Calculated properties

According to r²SCAN + T-matrix and Boltzmann transport, Na on B's site in BN [F-43m] (charge +1, 3 unpaired electrons, no free-carrier scattering, 1e20 defects/cm³) (remark: this method missed its lab check on dopants that give free carriers; the defect's scattering is probably a little low; leaves out scattering by the defect's spin or reorientation) has a decrease in the lattice contribution to the thermal conductivity at 300 K of 59 % and an additional thermal resistivity at 300 K of 1.8 m K/kW.

At the rev-vdW-DF2 level, an ordered monolayer of the alcohol C8H18O (R-OH → RO* + ½ H2, R = octyl) on bare Ru(0001) surface (3.97 × 10¹⁴ molecules/cm², 1 per cell) (remark: this kind of calculation missed its lab check; such tilts were far too large) shows a polar angle of the tail axis measured from the substrate normal of 45 °.

At the r2SCAN level, zinc at the coincidence-lattice interface of rhodium (111) with the titanium-terminated (111) face of TiN (solute replacing the most open Rh atom, one per 1.00 nm², 16:13 surface-cell coincidence, 13.9° rotation, strain on TiN -0.4% and -0.4%) (remark: not checked against measurements; an idealized interface, with no sites tried inside the TiN) shows an impurity segregation energy with respect to the substitutional position in bulk Rh (negative = attractive) of 0.44 eV.

According to HSE06, C on Si's site next to F on C's site in 4H-SiC [P63mc] (in its lowest form at each charge) (remark: not checked against measurements) has a Fermi level above E_V at which the stable charge state changes between +2 and +1, for a hydrostatic volume change of -1.5% of 1.726 eV, a Fermi level above E_V at which the stable charge state changes between +2 and +1, for a hydrostatic volume change of +1.5% of 1.684 eV, a (+2/+1) charge transition level above the VBM at +2% biaxial strain in the (001) plane of 1.482 eV, a (+2/+1) charge transition level above the VBM at -1% strain under uniaxial stress along [100], most favorable defect orientation of 1.701 eV and a (+2/+1) charge transition level above the VBM at +1% strain under uniaxial stress along [100], most favorable defect orientation of 1.674 eV.

At the PBE0-D3(BJ)/SMD//B3LYP-D4 level, Si–Si bond scission in SiH₃-SiH₃ (Si cluster model) by aqueous OH⁻ (associative pathway, 3 additional explicit waters, etchant concentration 1 mol/L) (remark: this method missed its lab check) shows a Gibbs energy of activation at 25 °C taken as the largest increase from the reactants or any preceding minimum of 53.5 kJ/mol and a log10 of the per-bond transition state theory rate in s⁻¹ at 25 °C in 1 M etchant of 3.4.

According to rev-vdW-DF2, SiFI₃ adsorbed on Si-terminated PtSi(011) (axes b < a < c) (remark: this method missed its lab check; a pose with a barely broken bond is lower; some starts fell apart, so it may be short-lived) has an adsorption energy, with more negative values meaning stronger binding of -0.64 eV and a formation energy relative to HF(g), SiH₄(g), HI(g) and H₂(g) of -3.80 eV.

At the r²SCAN on r²SCAN+rVV10 geometries level, one NO molecule in BPSG oxide with atomic ratios B/Si = 3/14 and P/Si = 2/14 (simulation cell Si₂₈B₆P₄O₇₅) (at one cell's bottleneck, in a ring of 7 Si, 1 B, 3 P and 11 O atoms, centred 2.27 Å from the nearest atom of the undisturbed glass, closest contact O to O 2.57 Å) (remark: not checked against measurements; the glass is a bond-switching model; the search can miss sites where the gas takes an electron or reacts) shows an E_a for permeation (highest transition state on the easiest route through the glass vs. the free gas) of 0.50 eV and a diffusion barrier (highest point on the lowest-barrier path through the glass, relative to the lowest-energy site) of 0.64 eV.

According to rev-vdW-DF2, a single Zr_Al defect 5.8 Å beneath the Al-terminated RuAl(100) surface (remark: this method missed its lab check on pure metals) has a Zr_Al defect formation energy with chemical potentials from solid Zr and solid Al of -0.12 eV.